gaseous MoO2Cl2(NMe3), name: dichlorodioxo(trimethylamine)molybdenum by G0W0@ωB97X-D3(BJ)//ωB97X-D3(BJ) (remark: not checked against measurements) → BE of occupied level 13 (levels counted from the highest, degeneracies grouped) 14.9 eV, BE of occupied level 14 (levels counted from the highest, degeneracies grouped) 15.0 eV, BE of occupied level 15 (levels counted from the highest, degeneracies grouped) 17.1 eV, BE of occupied level 16 (levels counted from the highest, degeneracies grouped) 17.6 eV, BE of occupied level 17 (levels counted from the highest, degeneracies grouped) 21.0 eV, BE of occupied level 18 (levels counted from the highest, degeneracies grouped) 23.9 eV
gaseous RhH(OAc)2, name: bis(acetato)hydridorhodium by G0W0@ωB97X-D3(BJ)//ωB97X-D3(BJ) (remark: not checked against measurements) → BE of occupied level 13 (levels counted from the highest, degeneracies grouped) 16.8 eV, BE of occupied level 14 (levels counted from the highest, degeneracies grouped) 18.6 eV, BE of occupied level 15 (levels counted from the highest, degeneracies grouped) 24.4 eV, BE of occupied level 16 (levels counted from the highest, degeneracies grouped) 30.3 eV, BE of occupied level 17 (levels counted from the highest, degeneracies grouped) 33.5 eV
gaseous RuH(iPr-amd)(CO)2, name: dicarbonyl(N,N'-diisopropylacetamidinato)hydridoruthenium by G0W0@ωB97X-D3(BJ)//ωB97X-D3(BJ) (remark: not checked against measurements) → BE of occupied level 13 (levels counted from the highest, degeneracies grouped) 14.3 eV, BE of occupied level 14 (levels counted from the highest, degeneracies grouped) 14.7 eV, BE of occupied level 15 (levels counted from the highest, degeneracies grouped) 15.1 eV, BE of occupied level 16 (levels counted from the highest, degeneracies grouped) 15.2 eV, BE of occupied level 17 (levels counted from the highest, degeneracies grouped) 15.3 eV, BE of occupied level 18 (levels counted from the highest, degeneracies grouped) 15.4 eV
gaseous Ta(NtBu)(NH2), name: amido(tert-butylimido)tantalum by G0W0@ωB97X-D3(BJ)//ωB97X-D3(BJ) (remark: not checked against measurements) → BE of occupied level 13 (levels counted from the highest, degeneracies grouped) 22.2 eV, BE of occupied level 14 (levels counted from the highest, degeneracies grouped) 22.6 eV, BE of occupied level 15 (levels counted from the highest, degeneracies grouped) 26.2 eV, BE of occupied level 16 (levels counted from the highest, degeneracies grouped) 26.5 eV
gaseous Ir(Me-amd)(CO)2, name: dicarbonyl(N,N'-dimethylacetamidinato)iridium by G0W0@ωB97X-D3(BJ)//ωB97X-D3(BJ) (remark: not checked against measurements) → BE of occupied level 13 (levels counted from the highest, degeneracies grouped) 15.2 eV, BE of occupied level 14 (levels counted from the highest, degeneracies grouped) 15.7 eV, BE of occupied level 15 (levels counted from the highest, degeneracies grouped) 15.8 eV, BE of occupied level 16 (levels counted from the highest, degeneracies grouped) 15.9 eV, BE of occupied level 17 (levels counted from the highest, degeneracies grouped) 16.8 eV, BE of occupied level 18 (levels counted from the highest, degeneracies grouped) 17.7 eV
gaseous Mg(iPr-amd), name: (N,N'-diisopropylacetamidinato)magnesium by G0W0@ωB97X-D3(BJ)//ωB97X-D3(BJ) (remark: not checked against measurements) → BE of occupied level 13 (levels counted from the highest, degeneracies grouped) 14.3 eV, BE of occupied level 14 (levels counted from the highest, degeneracies grouped) 14.6 eV, BE of occupied level 15 (levels counted from the highest, degeneracies grouped) 15.2 eV, BE of occupied level 16 (levels counted from the highest, degeneracies grouped) 16.0 eV, BE of occupied level 17 (levels counted from the highest, degeneracies grouped) 16.7 eV, BE of occupied level 18 (levels counted from the highest, degeneracies grouped) 17.3 eV
gaseous Mo(NtBu)2(OH)2, name: bis(tert-butylimido)dihydroxomolybdenum by G0W0@ωB97X-D3(BJ)//ωB97X-D3(BJ) (remark: not checked against measurements) → BE of occupied level 13 (levels counted from the highest, degeneracies grouped) 15.2 eV, BE of occupied level 14 (levels counted from the highest, degeneracies grouped) 15.4 eV, BE of occupied level 15 (levels counted from the highest, degeneracies grouped) 15.6 eV, BE of occupied level 16 (levels counted from the highest, degeneracies grouped) 16.1 eV, BE of occupied level 17 (levels counted from the highest, degeneracies grouped) 17.8 eV, BE of occupied level 18 (levels counted from the highest, degeneracies grouped) 22.4 eV
gaseous Al(allyl)2, name: bis(allyl)aluminium by G0W0@ωB97X-D3(BJ)//ωB97X-D3(BJ) (remark: not checked against measurements) → BE of occupied level 13 (levels counted from the highest, degeneracies grouped) 14.8 eV, BE of occupied level 14 (levels counted from the highest, degeneracies grouped) 15.7 eV, BE of occupied level 15 (levels counted from the highest, degeneracies grouped) 16.5 eV, BE of occupied level 16 (levels counted from the highest, degeneracies grouped) 18.3 eV, BE of occupied level 17 (levels counted from the highest, degeneracies grouped) 18.7 eV, BE of occupied level 18 (levels counted from the highest, degeneracies grouped) 21.6 eV
gaseous Ge(OH)(acac), name: (acetylacetonato)(hydroxo)germanium by G0W0@ωB97X-D3(BJ)//ωB97X-D3(BJ) → BE of occupied level 13 (levels counted from the highest, degeneracies grouped) 16.8 eV, BE of occupied level 14 (levels counted from the highest, degeneracies grouped) 17.0 eV, BE of occupied level 15 (levels counted from the highest, degeneracies grouped) 19.3 eV, BE of occupied level 16 (levels counted from the highest, degeneracies grouped) 19.7 eV
gaseous HfCl2(NMe2)2, name: dichlorobis(dimethylamido)hafnium by G0W0@ωB97X-D3(BJ)//ωB97X-D3(BJ) (remark: not checked against measurements) → BE of occupied level 13 (levels counted from the highest, degeneracies grouped) 15.9 eV, BE of occupied level 14 (levels counted from the highest, degeneracies grouped) 16.3 eV, BE of occupied level 15 (levels counted from the highest, degeneracies grouped) 20.3 eV, BE of occupied level 16 (levels counted from the highest, degeneracies grouped) 23.3 eV, BE of occupied level 17 (levels counted from the highest, degeneracies grouped) 23.9 eV, BE of occupied level 18 (levels counted from the highest, degeneracies grouped) 27.5 eV
gaseous Ru(CO)4(PF3), name: tetracarbonyl(trifluorophosphine)ruthenium by G0W0@ωB97X-D3(BJ)//ωB97X-D3(BJ) (remark: not checked against measurements) → BE of occupied level 13 (levels counted from the highest, degeneracies grouped) 17.0 eV, BE of occupied level 14 (levels counted from the highest, degeneracies grouped) 17.3 eV, BE of occupied level 15 (levels counted from the highest, degeneracies grouped) 18.6 eV, BE of occupied level 16 (levels counted from the highest, degeneracies grouped) 19.1 eV, BE of occupied level 17 (levels counted from the highest, degeneracies grouped) 19.4 eV, BE of occupied level 18 (levels counted from the highest, degeneracies grouped) 19.5 eV
gaseous Au(PF3), name: (trifluorophosphine)gold by G0W0@ωB97X-D3(BJ)//ωB97X-D3(BJ) (remark: not checked against measurements) → BE of occupied level 13 (levels counted from the highest, degeneracies grouped) 20.1 eV, BE of occupied level 14 (levels counted from the highest, degeneracies grouped) 23.3 eV, BE of occupied level 15 (levels counted from the highest, degeneracies grouped) 39.0 eV, BE of occupied level 16 (levels counted from the highest, degeneracies grouped) 40.5 eV
gaseous TaCl4(Me-amd), name: tetrachloro(N,N'-dimethylacetamidinato)tantalum by G0W0@ωB97X-D3(BJ)//ωB97X-D3(BJ) (remark: not checked against measurements) → BE of occupied level 13 (levels counted from the highest, degeneracies grouped) 14.8 eV, BE of occupied level 14 (levels counted from the highest, degeneracies grouped) 14.8 eV, BE of occupied level 15 (levels counted from the highest, degeneracies grouped) 15.4 eV, BE of occupied level 16 (levels counted from the highest, degeneracies grouped) 16.5 eV, BE of occupied level 17 (levels counted from the highest, degeneracies grouped) 17.3 eV, BE of occupied level 18 (levels counted from the highest, degeneracies grouped) 18.4 eV
gaseous Co(SiCl3)(CO)3, name: tricarbonyl(trichlorosilyl)cobalt by G0W0@ωB97X-D3(BJ)//ωB97X-D3(BJ) (remark: not checked against measurements) → BE of occupied level 13 (levels counted from the highest, degeneracies grouped) 15.3 eV, BE of occupied level 14 (levels counted from the highest, degeneracies grouped) 16.1 eV, BE of occupied level 15 (levels counted from the highest, degeneracies grouped) 16.2 eV, BE of occupied level 16 (levels counted from the highest, degeneracies grouped) 16.8 eV, BE of occupied level 17 (levels counted from the highest, degeneracies grouped) 17.8 eV, BE of occupied level 18 (levels counted from the highest, degeneracies grouped) 19.2 eV
gaseous MoCpH, name: (cyclopentadienyl)hydridomolybdenum by G0W0@ωB97X-D3(BJ)//ωB97X-D3(BJ) (remark: not checked against measurements; a ground state's spin is unsure) → BE of occupied level 13 (levels counted from the highest, degeneracies grouped) 18.4 eV, BE of occupied level 14 (levels counted from the highest, degeneracies grouped) 22.9 eV, BE of occupied level 15 (levels counted from the highest, degeneracies grouped) 27.2 eV
gaseous Ta(NtBu)(NEt2), name: (tert-butylimido)(diethylamido)tantalum by G0W0@ωB97X-D3(BJ)//ωB97X-D3(BJ) (remark: not checked against measurements) → BE of occupied level 13 (levels counted from the highest, degeneracies grouped) 15.0 eV, BE of occupied level 14 (levels counted from the highest, degeneracies grouped) 15.1 eV, BE of occupied level 15 (levels counted from the highest, degeneracies grouped) 16.3 eV, BE of occupied level 16 (levels counted from the highest, degeneracies grouped) 16.7 eV, BE of occupied level 17 (levels counted from the highest, degeneracies grouped) 17.4 eV, BE of occupied level 18 (levels counted from the highest, degeneracies grouped) 19.1 eV